First-principles data

With DFT-HSE06, we obtain for C on B's site next to interstitial H in BN in F-43m (charge -1, spin 1/2, about Cs symmetry, nucleus: B with 4 N at 1.53 to 1.57 Å, 2.21 Å from the atom with the most spin, mean of 2 alike) (remark: this charge is never the stable one) an e²qQ/h for ¹¹B of -0.23 MHz, a ηQ of 0.33, a N↑ − N↓ in the atom's Voronoi cell of 0.012 electrons, a net s-electron spin within the atom's projector augmented-wave sphere of 0.001 electrons and a l = 1 component of the spin population in the atom's PAW sphere of 0.001 electrons.